Calculated properties

1. rhombohedral Sn2Te5 (tin telluride) (R-3m, rhombohedral), temperature: 300: r²SCAN+rVV10 four-phonon (4ph) share of scattering among the phonons responsible for heat transport at 300 K from the Peierls–Boltzmann equation in r2SCAN 10.0 %, lattice thermal conductivity enhancement on isotopic purification at 300 K (r2SCAN) 0.52 %
2. orthorhombic Mg2ZnO3 (magnesium zinc oxide) (Immm, orthorhombic), temperature: 300: r2SCAN meta-GGA four-phonon (4ph) share of scattering among the phonons responsible for heat transport at 300 K from the Peierls–Boltzmann equation in r2SCAN 10.1 %, Λ at κ_cum/κL = 0.5 (r2SCAN phonon BTE, 300 K) 200.5 nm
3. Sr3Sc2Ge3O12 (Ia-3d): r2SCAN meta-GGA four-phonon (4ph) share of scattering among the phonons responsible for heat transport at 300 K from the Peierls–Boltzmann equation in r2SCAN 3.7 %
4. rhombohedral V3MoO6 (vanadium molybdenum oxide) (R32, rhombohedral), temperature: 300: r2SCAN meta-GGA four-phonon (4ph) share of scattering among the phonons responsible for heat transport at 300 K from the Peierls–Boltzmann equation in r2SCAN 4.1 %, Λ at κ_cum/κL = 0.5 (r2SCAN phonon BTE, 300 K) 50.5 nm